First-principles data

Q: What does PBEsol give for the beryllium zinc telluride BeZn₃Te₄ in R3m (+2.25% shear deformation between [11̄00] and [0001])?
A: The lowest Γ-point phonon frequency excluding acoustic modes (imaginary reported as negative) is 35.15 cm-1, the average high-frequency dielectric constant is 8.615 and the long-wavelength index of refraction (isotropic average) is 2.935.

Task: estimate the HSE06 result for SrZrPd₂ intermetallic in P4/mmm ((001) biaxial strain, ε = -0.5%).
Answer: lowest Γ-point phonon frequency excluding acoustic modes (imaginary reported as negative) 60.72 cm-1

Task: estimate the PET-OMAD-S (machine-learned potential) result for Nb4CN in Cmmm (on the lattice of Hf4CN).
Answer: lowest Γ-point phonon frequency excluding acoustic modes (imaginary reported as negative) -245.7 cm-1

Q: What does r2SCAN give for the magnesium lead tin telluride MgPbSn₂Te₄ in P2/m ((001) in-plane biaxial strain of +4.5%, no out-of-plane cell relaxation)?
A: The lowest Γ-point phonon frequency excluding acoustic modes (imaginary reported as negative) is -69.87 cm-1.